Simulation summary

crystal & symmetry & system & functional & remark & lattice thermal conductivity at 300 K (with only the defect's mass change) [W/(m K)] \\
\hline
4H-SiC & P63mc & Ti on C's site, 4H polytype, hexagonal (h) C site, charge +1, 1 unpaired electron, Ti relaxed off the site, like an interstitial beside a vacancy, no free-carrier scattering, 1e20 defects/cm³, averaged over directions & PBEsol (partly with r2SCAN force constants) + T-matrix and Boltzmann transport & the same calculation in r2SCAN missed its lab check on dopants that give free carriers; leaves out scattering by the defect's spin or reorientation; from a small supercell, whose images affect the defect strongly & 258 \\